Calculated properties

Crystal  Space group  Method  Result  experimental value
GaAl6P6Sb  R3m  PET-OMAD-S (machine-learned potential)  G_VRH 37.46 GPa; Young's modulus E in the Hill approximation 96.59 GPa; second-order elastic constant C11 130.9 GPa; second-order elastic constant C12 53.69 GPa; second-order elastic constant C13 42.07 GPa; second-order elastic constant C33 150.3 GPa  -
Y3Ni2Cu3  P-62m  MACE-MPA-0 (machine-learned potential)  G_VRH 28.21 GPa; Young's modulus E in the Hill approximation 74.79 GPa; second-order elastic constant C11 103.6 GPa; second-order elastic constant C12 49.05 GPa; second-order elastic constant C13 60.23 GPa; second-order elastic constant C33 98.17 GPa  -
hexagonal Y₃RuGa₃Ge₂  P-62m  PET-MAD-S 1.6 (machine-learned potential)  G_VRH 54.94 GPa; Young's modulus E in the Hill approximation 134.8 GPa; second-order elastic constant C11 128.8 GPa; second-order elastic constant C12 40.46 GPa; second-order elastic constant C13 59.29 GPa; second-order elastic constant C33 182.1 GPa  -
monoclinic Mg₂Sn₃O₈  C2/m  DFT-PBEsol  G_VRH 51.43 GPa; Young's modulus E in the Hill approximation 135.1 GPa; ν (Hill average) 0.314; longitudinal sound speed in the polycrystalline material 5.899 km/s; transverse acoustic velocity vT in polycrystalline form 3.075 km/s  -
monoclinic Sc₄PAsSb₂  P2/m  PET-OMAD-S (machine-learned potential)  G_VRH 43.77 GPa; Young's modulus E in the Hill approximation 111.5 GPa; ν (Hill average) 0.273; longitudinal sound speed in the polycrystalline material 5.239 km/s; transverse acoustic velocity vT in polycrystalline form 2.926 km/s; θD from the mean sound velocity 348.9 K  -
tetragonal CuH₄WNTe₄  I-4  MACE-MPA-0+D3(BJ) (machine-learned potential)  G_VRH 10.00 GPa; Young's modulus E in the Hill approximation 26.97 GPa; second-order elastic constant C11 39.81 GPa; second-order elastic constant C12 23.54 GPa; second-order elastic constant C13 20.74 GPa; second-order elastic constant C33 61.11 GPa  -
B1 cadmium oxide  -  r²SCAN+D3(BJ)  G_VRH 55.22 GPa; Young's modulus E in the Hill approximation 148.0 GPa; longitudinal sound speed in the polycrystalline material 5.279 km/s; transverse acoustic velocity vT in polycrystalline form 2.598 km/s; θD from the mean sound velocity 369.1 K  Debye temperature 255 K (NaCl structure, diffraction, divalent-ion scattering factors, X-ray Debye-Waller factors)
tetragonal NiAuCu₂In₈  I4/mmm  DFT-HSE06  G_VRH 33.62 GPa; Young's modulus E in the Hill approximation 87.08 GPa; second-order elastic constant C11 104.1 GPa; second-order elastic constant C12 54.00 GPa; second-order elastic constant C13 50.91 GPa; second-order elastic constant C33 117.2 GPa  -